Relaxed structures from a DFT study of the aqueous cleavage of the Si-O bond of Si(OH)2F-OSi(OH)3 (a cluster model of SiO2) by HF2⁻; 6 further explicit waters

They can include metastable forms and fragments. Learned potentials proposed many of the starting structures.

The reactants' complex (3 F, 18 H, 12 O and 2 Si atoms, charge -1, singlet), relaxed in B3LYP-D4 in a continuum of water:
35
pbc="F F F"
O -2.232 0.8 -2.247
Si -1.771 0.053 -0.884
O -3.096 -0.453 -0.096
O -0.883 1.085 0.04
O -0.841 -1.236 -1.285
Si 0.557 -2.043 -1.264
O 1.583 -1.612 -2.429
O 1.271 -1.987 0.193
F 0.184 -3.579 -1.582
F 1.831 0.876 -2.94
F -0.737 0.598 2.531
O -3.33 0.171 2.502
O 1.539 1.778 -0.707
O -0.313 -1.977 2.267
O -0.461 1.085 -4.211
O 1.766 0.983 3.229
O 2.833 0.235 0.838
H -1.577 0.89 -2.997
H -3.231 -0.216 0.863
H -0.801 0.909 1.031
H 1.713 -0.64 -2.648
H 1.91 1.924 3.41
H 1.672 1.417 -1.69
H 2.505 0.496 1.739
H -2.376 0.401 2.647
H 0.586 1.578 -0.444
H -3.819 0.994 2.652
H 0.083 -2.324 3.08
H -0.476 -1.012 2.438
H -0.499 0.35 -4.841
H 0.43 1.011 -3.778
H 0.686 -2.022 1.015
H 0.8 0.903 3.011
H 2.116 1.177 -0.081
H 2.378 -0.614 0.638

The products' complex (3 F, 18 H, 12 O and 2 Si atoms, charge -1, singlet), relaxed in B3LYP-D4 in a continuum of water:
35
pbc="F F F"
O -1.495 0.857 -1.205
Si -0.108 0.76 -2.068
O -0.413 -0.194 -3.354
O 0.378 2.206 -2.65
O 1.125 0.187 -1.14
Si -1.198 0.604 2.415
O -0.584 -0.885 2.019
O -1.307 1.858 1.301
F -2.745 0.102 1.963
F 0.368 1.173 2.909
F -1.722 0.861 3.948
O -1.889 -2.325 -2.592
O 1.31 -2.431 -0.563
O 2.195 1.726 0.876
O -1.316 -2.616 0.097
O 1.257 3.82 -0.646
O 2.1 -1.442 1.908
H -1.461 1.254 -0.3
H -0.97 -0.993 -3.156
H 0.703 2.856 -1.972
H 1.188 -0.788 -0.961
H -0.542 2.452 1.283
H 1.657 -3.047 -1.225
H -1.754 -2.395 -1.618
H -2.835 -2.146 -2.703
H 0.396 -1.007 2.082
H 0.369 -2.689 -0.395
H 1.624 1.571 1.653
H 1.846 1.109 0.19
H -1.679 -3.404 0.528
H -1.159 -1.954 0.824
H 0.507 4.242 -0.199
H 1.6 3.151 -0.001
H 2.565 -0.61 1.728
H 1.989 -1.859 1.024

An intermediate (3 F, 18 H, 12 O and 2 Si atoms, charge -1, singlet), relaxed in B3LYP-D4 in a continuum of water:
35
pbc="F F F"
O -1.576 1.401 -1.702
Si 0.03 1.658 -1.534
O 0.678 1.857 -3.021
O 0.326 3.06 -0.736
O 0.751 0.453 -0.714
Si 0.958 -1.188 -0.657
O 0.132 -2.016 0.553
O 2.026 -1.897 -1.752
F 2.276 -0.995 0.465
F -1.726 0.889 2.528
F -0.291 -1.503 -1.777
O 2.007 0.701 2.588
O 1.774 -0.403 -4.087
O 0.127 2.669 1.951
O -0.078 -0.827 2.854
O -2.519 -2.624 0.103
O -2.903 0.181 0.263
H -2.061 0.936 -0.963
H 1.068 1.054 -3.453
H 0.226 3.01 0.247
H -0.006 -1.343 1.977
H 2.942 -1.919 -1.438
H 2.655 -0.224 -4.449
H 1.481 1.492 2.325
H 2.245 0.255 1.748
H -0.78 -2.298 0.312
H 1.93 -0.996 -3.314
H -0.636 2.072 2.178
H 0.041 3.442 2.529
H 0.777 -0.273 2.886
H -0.852 -0.093 2.722
H -2.77 -3.026 -0.744
H -2.965 -3.158 0.779
H -2.485 0.443 1.121
H -2.798 -0.792 0.21

An intermediate (3 F, 18 H, 12 O and 2 Si atoms, charge -1, singlet), relaxed in B3LYP-D4 in a continuum of water:
35
pbc="F F F"
O -2.481 0.366 1.428
Si -0.86 0.364 1.244
O -0.488 1.911 0.846
O -0.135 -0.047 2.649
O -0.468 -0.686 0.072
Si 0.709 -1.313 -0.899
O 1.797 -2.383 -0.204
O 0.724 -0.858 -2.515
F -0.324 -2.634 -1.349
F -3.957 -1.478 0.189
F 1.827 -0.034 -0.535
O -1.831 0.277 -3.052
O -2.859 -1.883 -1.872
O 1.78 2.991 1.759
O -1.595 2.605 -1.572
O 2.127 -1.526 2.476
O 3.387 0.786 1.485
H -3.016 -0.35 1.014
H 0.365 2.31 1.176
H 0.683 -0.614 2.609
H 1.517 -3.309 -0.253
H 2.059 -1.943 1.589
H -2.608 -1.017 -2.309
H 2.935 0.481 0.667
H -0.922 -0.088 -2.991
H -1.985 -2.286 -1.659
H -1.798 1.099 -2.504
H 1.678 3.218 2.696
H 2.439 2.255 1.74
H -2.444 3.022 -1.36
H -1.175 2.425 -0.696
H 1.322 -0.119 -2.698
H 2.738 -0.774 2.324
H -3.464 -1.656 -0.746
H 4.322 0.885 1.251

An intermediate (3 F, 18 H, 12 O and 2 Si atoms, charge -1, singlet), relaxed in B3LYP-D4 in a continuum of water:
35
pbc="F F F"
O -0.797 2.459 1.316
Si -1.007 1.017 0.618
O -2.321 0.324 1.267
O -1.175 1.117 -1.009
O 0.326 0.025 0.853
Si 1.385 -0.448 2.391
O 0.866 -2.001 2.071
O 2.693 0.241 1.7
F 2.228 -0.9 3.773
F 0.357 0.482 3.249
F 2.686 1.745 -0.395
O 1.154 1.043 -2.293
O 0.923 -1.433 -1.112
O 1.371 3.753 0.521
O -1.832 -2.32 1.308
O -2.942 -0.542 -2.301
O -1.494 -2.657 -1.434
H -0.013 3.007 1.015
H -2.268 -0.673 1.314
H -0.347 1.17 -1.567
H 1.219 -2.667 2.68
H 2.612 0.783 0.863
H 1.813 1.355 -1.595
H 0.096 -1.93 -1.333
H 1.35 1.528 -3.108
H 0.577 -0.591 0.041
H 1.032 -0.75 -1.809
H 1.212 4.364 -0.214
H 1.919 3.006 0.135
H -0.898 -2.285 1.611
H -1.764 -2.54 0.35
H -2.892 -0.361 -3.252
H -2.341 0.119 -1.881
H -1.649 -3.474 -1.931
H -2.079 -1.965 -1.842
